Formula & Symmetry & Case & Method & Remark & Result \\
\hline
β-Ga2O3 & C2/m & Li on Ga's site next to interstitial H, charge -1, on the Ga site with 4 O at 1.84 to 1.87 Å & DFT-r2SCAN & such values missed their lab check, which had only other elements & initial-state ΔE$_B$(Ga 2p), defective minus perfect crystal, for a single atom 2.9 Å from the defect centre (lower signed value of 2 site types there) -0.41 eV; Ga 2p BE(defective) − BE(pristine), initial state only, 2-atom mean for the higher-valued of 2 kinds of site at 2.9 Å from the defect centre -0.09 eV; initial-state Ga 2p core-level binding-energy shift relative to the perfect crystal, averaged over 2 atoms 3.1 Å from the defect center -0.70 eV; initial-state Ga 2p core-level binding-energy shift relative to the perfect crystal, averaged over 2 atoms 3.6 Å from the defect center -0.15 eV; initial-state Ga 2p core-level binding-energy shift relative to the perfect crystal, averaged over 2 atoms 4.0 Å from the defect center -0.61 eV \\
gallium nitride & - & Zn substituting for Ga complexed with an interstitial F atom, in the q = 0 charge state & DFT-r2SCAN & such values missed their lab check, which had only other elements & initial-state Ga 2p core-level binding energy shift relative to the pristine crystal for an atom 3.6 Å from the defect center (higher value of 2 inequivalent site types at that distance) -0.05 eV \\
gallium phosphide & - & Zn substituting for Ga complexed with the P vacancy, in the q = 0 charge state & DFT-r2SCAN & such values missed their lab check, which had only other elements; one k-point can split like atoms by about 0.3 eV & initial-state Ga 2p core-level binding-energy shift relative to the perfect crystal, averaged over 3 atoms 4.7 Å from the defect center -0.06 eV; initial-state P 2p core-level binding-energy shift relative to the perfect crystal, averaged over 2 atoms 5.0 Å from the defect center -0.03 eV \\